formula; case; functional; remark; result
InGaZnO₄ (amorphous, quench rate = 270 K/ps); "Ga atom (bonded to 5 O; 3.81 Å from the defect) at interstitial H (charge -1; as H on metal; nearest metals Ga at 1.6 Å, Ga at 2.2 Å, In at 2.2 Å, Ga at 2.8 Å and Zn at 3.0 Å)"; DFT-r2SCAN; "such values missed their lab check; a learned potential made the glass; usually not the lowest form at this charge"; "C_Q (e²qQ/h) of ⁷¹Ga -18.0 MHz; EFG asymmetry parameter η 0.44"
amorphous form of Ga₂O₃; "Ga atom (bonded to 5 O; 2.33 Å from the defect) at an O vacancy holding one H (charge +1; as H on metal; the missing O was bonded to 3 Ga; nearest metals Ga at 1.9 Å, Ga at 2.2 Å, Ga at 2.3 Å, Ga at 3.3 Å and Ga at 3.7 Å)"; DFT-r2SCAN; "such values missed their lab check; a learned potential made the glass; the sign means little, as η is near 1"; "C_Q (e²qQ/h) of ⁷¹Ga 25.9 MHz; EFG asymmetry parameter η 0.98"
amorphous 5:1:6 indium-gallium-zinc oxide; "Ga atom (bonded to 5 O; to 4 O without the defect; 2.53 Å from the defect) at interstitial H (charge -1; as a hydroxyl; nearest metals Zn at 2.4 Å, Ga at 2.5 Å, Zn at 2.6 Å, In at 2.8 Å and In at 3.0 Å)"; DFT-r2SCAN; "such values missed their lab check; a learned potential made the glass; it may ionize in a larger cell; metals trap two of the electrons, and in HSE06 such forms are almost never as stable as charge +1"; "C_Q (e²qQ/h) of ⁷¹Ga 18.2 MHz; EFG asymmetry parameter η 0.20"
amorphous 1:3:2 indium-gallium-zinc oxide; Ga atom (bonded to 4 O at 1.82 to 1.86 Å) (the highest in coupling of 3 such), defect-free, quenched sample 7; HSE06 on r2SCAN geometries; "such values missed their lab check; a learned potential made the glass"; C_Q (e²qQ/h) of ⁷¹Ga 11.6 MHz